Computed values

With LAK on r²SCAN geometries, we obtain for an O atom (bonded to 1 Ga and 3 Zn; 3.94 Å from the defect) at interstitial H (charge -1; as a hydroxyl; nearest metals Zn at 2.3 Å, Zn at 2.3 Å, Ga at 2.4 Å, Zn at 2.4 Å and Zn at 2.6 Å) in amorphous ternary oxide containing gallium and zinc in a mole ratio of 1 to 5 (remark: such values missed their lab check; a learned potential made the glass; it may ionize in a larger cell; metals trap two of the electrons, and in HSE06 such forms are almost never as stable as charge +1) a ¹⁷O quadrupolar coupling constant C_Q of -2.57 MHz.
Calculations on an O atom (bonded to 1 In, 2 Ga and 1 Zn at 1.86 to 2.15 Å) in amorphous 4:1:1 indium-gallium-zinc oxide (defect-free, melt-quenched sample 6) with r²SCAN with semicore states (remark: such values missed their lab check; a learned potential made the glass) yield a ¹⁷O quadrupolar coupling constant C_Q of -2.05 MHz.
With DFT-r2SCAN, we obtain for an O atom (bonded to 1 Ga and 2 Zn; 2.83 Å from the defect) at interstitial H (charge +1; as a hydroxyl; nearest metals Zn at 2.3 Å, Zn at 2.4 Å, Ga at 2.5 Å, Zn at 2.5 Å and Zn at 2.5 Å) in amorphous ternary oxide containing gallium and zinc in a mole ratio of 1 to 2 (remark: such values missed their lab check; a learned potential made the glass) a ¹⁷O quadrupolar coupling constant C_Q of 5.33 MHz and a quadrupolar asymmetry parameter η_Q of 0.30.
Calculations on an O atom (bonded to 2 In and 2 Ga; 3.04 Å from the defect) at interstitial H (charge -1; as a hydroxyl; nearest metals Ga at 2.4 Å, In at 2.5 Å, In at 2.6 Å, In at 2.6 Å and In at 2.9 Å) in amorphous ternary oxide containing indium and gallium in a mole ratio of 2 to 1 with HSE06 on r²SCAN geometries (remark: such values missed their lab check; a learned potential made the glass; it may ionize in a larger cell; metals trap two of the electrons, and in HSE06 such forms are almost never as stable as charge +1) yield a ¹⁷O quadrupolar coupling constant C_Q of 3.75 MHz.
Calculations on an O atom (bonded to 2 Ga and 1 Zn; 3.45 Å from the defect) at interstitial H (charge -1; as H on metal; nearest metals Zn at 1.6 Å, In at 2.2 Å, Zn at 2.6 Å, Ga at 2.7 Å and Ga at 3.1 Å) in amorphous 1:3:6 indium-gallium-zinc oxide with DFT-r2SCAN (remark: such values missed their lab check; a learned potential made the glass; usually not the lowest form at this charge; includes a lasting rearrangement of the glass) yield a ¹⁷O quadrupolar coupling constant C_Q of 4.74 MHz and a quadrupolar asymmetry parameter η_Q of 0.79.
With LAK on r²SCAN geometries, we obtain for an O atom (bonded to 1 In, 1 Ga and 1 Zn; 2.96 Å from the defect) at an O vacancy (charge +2; the missing O was bonded to 1 In, 1 Ga and 1 Zn; nearest metals In at 2.1 Å, Ga at 2.1 Å, Zn at 2.4 Å, In at 3.2 Å and Ga at 3.3 Å) in amorphous 3:1:1 indium-gallium-zinc oxide (remark: such values missed their lab check; a learned potential made the glass) a ¹⁷O quadrupolar coupling constant C_Q of -3.14 MHz.
Calculations on an O atom (bonded to 3 Ga; 3.87 Å from the defect) at interstitial H (charge -1; as a hydroxyl; nearest metals Ga at 2.4 Å, Ga at 2.7 Å, In at 2.8 Å, In at 3.0 Å and Ga at 3.1 Å) in amorphous 1:4:1 indium-gallium-zinc oxide with DFT-r2SCAN (remark: such values missed their lab check; a learned potential made the glass; metals trap two of the electrons, and in HSE06 such forms are almost never as stable as charge +1) yield a ¹⁷O quadrupolar coupling constant C_Q of 4.93 MHz and a quadrupolar asymmetry parameter η_Q of 0.51.
Calculations on an O atom (bonded to 2 Ga and 1 Zn; 2.80 Å from the defect) at an O vacancy holding one H (charge +1; as H on metal; the missing O was bonded to 3 Ga; nearest metals Ga at 1.7 Å, Ga at 1.8 Å, Ga at 2.6 Å, Ga at 3.3 Å and Ga at 3.4 Å) in amorphous ternary oxide containing gallium and zinc in a mole ratio of 5 to 1 with DFT-r2SCAN (remark: such values missed their lab check; a learned potential made the glass; includes a lasting rearrangement of the glass) yield a ¹⁷O quadrupolar coupling constant C_Q of 5.73 MHz and a quadrupolar asymmetry parameter η_Q of 0.34.
With HSE06 on r²SCAN geometries, we obtain for an O atom (bonded to 2 In and 2 Zn; 3.35 Å from the defect) at an O vacancy (charge 0; the missing O was bonded to 2 In and 1 Zn; nearest metals In at 1.6 Å, Zn at 1.6 Å, In at 2.1 Å, Zn at 2.9 Å and Zn at 3.2 Å) in amorphous In-Zn oxide (In:Zn = 1:2) (remark: such values missed their lab check; a learned potential made the glass) a ¹⁷O quadrupolar coupling constant C_Q of -3.77 MHz.
Calculations on an O atom (bonded to 1 In and 2 Ga; 2.40 Å from the defect) at an O vacancy (charge 0; the missing O was bonded to 3 Ga; nearest metals Ga at 1.5 Å, Ga at 1.5 Å, Ga at 3.4 Å, Ga at 3.7 Å and Ga at 3.7 Å) in amorphous ternary oxide containing indium and gallium in a mole ratio of 1 to 5 with LAK on r²SCAN geometries (remark: such values missed their lab check; a learned potential made the glass; includes a lasting rearrangement of the glass) yield a ¹⁷O quadrupolar coupling constant C_Q of 3.82 MHz.
Calculations on an O atom (bonded to 3 In at 2.03 to 2.21 Å) in amorphous ternary oxide containing indium and zinc in a mole ratio of 5 to 1 (defect-free, melt-quenched sample 4) with r²SCAN with semicore states (remark: such values missed their lab check; a learned potential made the glass) yield a ¹⁷O quadrupolar coupling constant C_Q of 3.40 MHz.
Calculations on an O atom (bonded to 3 Ga; 3.86 Å from the defect) at interstitial H (charge -1; as H on metal; nearest metals Ga at 1.6 Å, Ga at 2.7 Å, Zn at 3.0 Å, Zn at 3.0 Å and Ga at 3.1 Å) in amorphous Ga-Zn oxide (Ga:Zn = 2:1) with LAK on r²SCAN geometries (remark: such values missed their lab check; a learned potential made the glass; usually not the lowest form at this charge) yield a ¹⁷O quadrupolar coupling constant C_Q of 3.75 MHz.
Calculations on an O atom (bonded to 2 Ga and 1 Zn at 1.84 to 1.95 Å) in amorphous 1:1:4 indium-gallium-zinc oxide (defect-free, melt-quenched sample 5) with LAK on r²SCAN geometries (remark: such values missed their lab check; a learned potential made the glass; the sign means little, as η is near 1) yield a ¹⁷O quadrupolar coupling constant C_Q of 4.97 MHz.
Calculations on an O atom (bonded to 4 In; 3.11 Å from the defect) at two interstitial H from a split H2 (charge 0; as one H on metal and a hydroxyl; the metals nearest to either H are In at 1.7 Å, In at 2.7 Å, In at 2.8 Å, In at 2.9 Å and In at 3.2 Å) in amorphous form of In2O3 with HSE06 on r²SCAN geometries (remark: such values missed their lab check; a learned potential made the glass; includes a lasting rearrangement of the glass) yield a ¹⁷O quadrupolar coupling constant C_Q of 2.89 MHz.
With DFT-r2SCAN, we obtain for an O atom (bonded to 2 In and 2 Zn; 3.80 Å from the defect) at an O vacancy holding two H (charge +2; as one H on metal and a hydroxyl; the missing O was bonded to 4 In; nearest metals In at 1.9 Å, In at 2.0 Å, In at 2.4 Å, In at 2.6 Å and In at 3.3 Å) in amorphous ternary oxide containing indium and zinc in a mole ratio of 2 to 1 (remark: such values missed their lab check; a learned potential made the glass; includes a lasting rearrangement of the glass) a ¹⁷O quadrupolar coupling constant C_Q of -2.80 MHz and a quadrupolar asymmetry parameter η_Q of 0.51.
Calculations on an O atom (bonded to 1 Ga and 3 Zn; 2.56 Å from the defect) at interstitial H (charge -1; as H on metal; nearest metals Zn at 1.7 Å, Zn at 1.8 Å, Zn at 2.3 Å, Zn at 2.4 Å and Zn at 2.7 Å) in amorphous ternary oxide containing gallium and zinc in a mole ratio of 1 to 1 with HSE06 on r²SCAN geometries (remark: such values missed their lab check; a learned potential made the glass; usually not the lowest form at this charge; includes a lasting rearrangement of the glass) yield a ¹⁷O quadrupolar coupling constant C_Q of 3.47 MHz.